Crystal	System	Theory	Remark	Thermochemical threshold energy at 0 K [eV]
the gas-phase dissociative electron attachment e⁻ + PPhCl2 → PCl2 + Ph⁻	-	ωB97M-V//ωB97X-D3(BJ)	not checked against measurements	2.33
the gas-phase dissociative electron attachment e⁻ + GeH2(OH2) → GeH2⁻ + H2O	-	PBE0-D3(BJ)//ωB97X-D3(BJ)	not checked against measurements	-0.64
appearance of O⁺ from gaseous MoOF4 under electron impact (co-products: MoF4 + 2 e⁻)	-	PBE0-D3(BJ)//ωB97X-D3(BJ)	not checked against measurements	19.46
appearance of I⁺ from gaseous BiI3 under electron impact (co-products: BiI2 + 2 e⁻)	-	ωB97M-V//ωB97X-D3(BJ)	not checked against measurements	12.11
dissociative electron ionisation of an isolated TiOF molecule into TiF⁺, atomic oxygen and 2 outgoing electrons	-	r2SCAN-D4//ωB97X-D3(BJ)	not checked against measurements; an electronic state is unsure	14.06
gas-phase DEA process e⁻ + Co(O2CH) → Co + O2CH⁻	-	ωB97M-V//ωB97X-D3(BJ)	not checked against measurements	0.70
the gas-phase dissociative electron attachment e⁻ + ZnH(CF3) → Zn(CF3)⁻ + H	-	B2GP-PLYP-D3(BJ)//ωB97X-D3(BJ)	not checked against measurements	1.52
the gas-phase dissociative electron attachment e⁻ + InMe(dmae) → InMe + dmae⁻	dmae: 2-dimethylaminoethoxo	PBE0-D3(BJ)//ωB97X-D3(BJ)	not checked against measurements	0.66
gas-phase dissociative ionization e⁻ + InMe2Et → InMe2⁺ + C2H5 + 2 e⁻	-	ωB97M-V//ωB97X-D3(BJ)	not checked against measurements	8.31
gas-phase ion-pair dissociation e⁻ + HfCl3 → HfCl2⁺ + Cl⁻ + e⁻	-	CCSD(T)//ωB97X-D3(BJ)	not checked against measurements	9.19
gas-phase ion-pair dissociation e⁻ + ClNO → NO⁺ + Cl⁻ + e⁻	-	CCSD(T)//ωB97X-D3(BJ)	not checked against measurements	7.21
the gas-phase dissociative electron attachment e⁻ + SnCp(OH) → SnCp + OH⁻	-	PBE0-D3(BJ)//ωB97X-D3(BJ)	not checked against measurements	2.32